Simulation summary

| Compound | Symmetry | System | Functional | Remark | Result |
|---|---|---|---|---|---|
| Ga1 Hf3 Ni2 | P4/mmm | - | hybrid DFT (HSE06) | - | bulk modulus 136 GPa |
| Al1 Au1 Rh2 | P4/mmm | - | optB88-vdW | doubtful: it includes the strain energy of another functional's geometry | E_form -0.36 eV/atom |
| Cd1 Sb4 Si2 Zn1 | I-4 | - | DFT (LDA) | doubtful | electron band mass 0.04 m_0 |
| Mo1 Rh2 W3 | Fmm2 | - | r2SCAN+SOC | doubtful: it includes the strain energy of another functional's geometry | E_form 0.19 eV/atom |
| Al1 Ni1 Zn1 | Pmmm | - | DFT-PBEsol | - | density of electronic states g(E) within roughly 0.2 eV on either side of the Fermi level 0.373 states/eV per atom; ⟨v_F⟩ 7.194 10⁵ m/s; G_H 61.42 GPa; Young's modulus (Voigt–Reuss–Hill average) 157.2 GPa; Poisson's ratio (Voigt–Reuss–Hill average) 0.279; longitudinal sound speed in the polycrystalline material 5.926 km/s |
| Mo3 Pt1 Rh2 | P3m1 | - | SevenNet-l3i5 (machine-learned potential) | - | c44 61.53 GPa; Poisson's ratio (Voigt–Reuss–Hill average) 0.392; longitudinal sound speed in the polycrystalline material 5.026 km/s; polycrystalline transverse sound velocity 2.120 km/s; elastic Debye temperature θ_D 287.7 K |
| Ti3Si2 | P4/mbm | - | BEEF-vdW | - | E_form -0.75 eV/atom |
| Cu6In2N | Fm-3m | on the lattice of Ni6In2N | r2SCAN+SOC | - | calculated bandgap 0.00 eV |
| barium silicide | P6/mmm | +1% uniaxial strain along [11-20], other dimensions held | DFT-PBEsol | - | density of electronic states g(E) within roughly 0.2 eV on either side of the Fermi level 0.592 states/eV per atom; ⟨v_F⟩ 5.454 10⁵ m/s; strain energy per atom 0.750 meV per atom; σ (uniaxial, tension positive) 0.704 GPa |
| Cd1 Ge1 K2 S4 | I-4 | on the lattice of K2CdGeSe4 | DFT-PBEsol | - | lowest ω_opt(Γ) (< 0 if imaginary) 41.06 1/cm; one-third of the trace of the high-frequency dielectric tensor 4.592; static refractive index n(0) averaged over directions 2.143; double refraction (n_e − n_o) -0.110 |
| Sn1 Ti3 | Pm-3m | +1.6% biaxial strain in the (001) plane | hybrid DFT (HSE06) | - | density of electronic states g(E) within roughly 0.2 eV on either side of the Fermi level 0.802 states/eV per atom; ⟨v_F⟩ 2.518 10⁵ m/s; strain energy per atom 2.634 meV per atom; average of the two in-plane principal stresses (tension taken as positive) 1.740 GPa |
| As1 B5 N3 P1 | Imm2 | at 8 GPa | evGW0@r2SCAN | - | calculated lowest direct band-gap energy E_dir 1.269 eV |
| Ag3 Cr1 Te4 | P-43m | - | MS2 | doubtful: it includes the strain energy of another functional's geometry | E_form 0.02 eV/atom |
| Co4 Hf6 Mo1 W1 | I4/mmm | on the lattice of Al6MoWCo4 | DFT (r2SCAN) | - | density of electronic states g(E) within roughly 0.4 eV on either side of the Fermi level 0.800 states/eV per atom |
| ScPdAu4 | C2/m | - | hybrid DFT (HSE06) | - | density of electronic states g(E) within roughly 0.2 eV on either side of the Fermi level 0.344 states/eV per atom |
| Ba6In2ON | Fm-3m | - | hybrid DFT (HSE06) | - | polycrystalline transverse sound velocity 1.468 km/s; elastic Debye temperature θ_D 151.3 K |
| O2 S1 Sb1 Y1 | P3m1 | - | DFT-PBEsol | without LO-TO splitting | maximum zone-center phonon frequency (no LO-TO splitting) 432 1/cm |
| Rh1 Sc2 Zn1 | P4/mmm | - | vdW-DF3-opt1 | doubtful | ⟨v_F⟩ 3.447 10⁵ m/s |
| Al4 P3 Sb2 Sc1 | P1 | - | hybrid DFT (HSE06) | - | calculated bandgap 1.84 eV |
| Cs2 F5 Rh1 | P4/mmm | - | hybrid DFT (HSE06) | doubtful | reciprocal of the direction-averaged inverse hole effective mass 6.897 m_0 |
| Ga1 In4 N2 Sb3 | R3m | - | DFT (r2SCAN) | - | cell volume per atom 25.2 Å3/atom |
| Ta5Cu | P4/mmm | - | DFT-PBEsol | - | ρλ product along [001] 13.83 10⁻¹⁶ Ω m² |
| N4 Nb2 Ta1 Zr1 | P3m1 | - | OFR2 | - | density of electronic states g(E) within roughly 0.2 eV on either side of the Fermi level 0.219 states/eV per atom |
| Sc3 Se1 Te2 | Immm | - | rMS-RPBEl | - | cell volume per atom 24.2 Å3/atom |